Simulation summary

Ir(C2H4)(CO)⁺ → Ir(CO)⁺ + C2H4 (gas phase)
functional: ωB97M-V//ωB97X-D3(BJ)
remark: not checked against measurements
dissociation energy at 0 K: 2.32 eV

the gas-phase dissociation SiCl2I2⁻ → SiCl2I + I⁻
functional: ωB97M-V//ωB97X-D3(BJ)
remark: not checked against measurements
dissociation energy at 0 K: 1.57 eV